HfO2 (amorphous, 6.7 surface OH per nm²), surface Hf atom (bonded to 6 O, and to Cl of the adsorbate; 3.1 Å below the adsorbate-free surface's top heavy atom) beside intact adsorbed Si2Cl6, adsorption density 0.84 nm⁻² | PBEsol ΔSCF on r2SCAN+rVV10 geometries (remark: its lab check passed, but had no case like this; one small patch, and a learned potential made the glass; at best metastable, as a reacted form is lower; less sure for a transition metal in a compound) | ΔBE(Hf 4f7/2) vs. the substrate peak 0.48 eV